When Ag solute at the (10-11)[1-210] STGB in hcp Ru (replacing Ru, 2.53 solute atoms per nm²) is calculated with r²SCAN, the d_min(Ag-Ru) is 2.63 Å, the QTAIM (Bader) atomic charge of the Ag solute is -0.09 e and the normal expansion relative to the clean grain boundary is 0.06 Å.